First-principles data

## low-density a-InGaZnO4 model with ρ = 5.53 g·cm⁻³, Ga atom (bonded to 4 O; 3.95 Å from the defect) at an O vacancy holding two H (charge +2; as one H on metal and a hydroxyl; the missing O was bonded to 2 In and 1 Zn; nearest metals In at 2.1 Å, In at 2.1 Å, Zn at 2.6 Å, Zn at 3.6 Å and Zn at 3.6 Å)
LAK on r2SCAN geometries results
remark: such values missed their lab check; a learned potential made the glass
quadrupole coupling C_Q of ⁷¹Ga: -24.6 MHz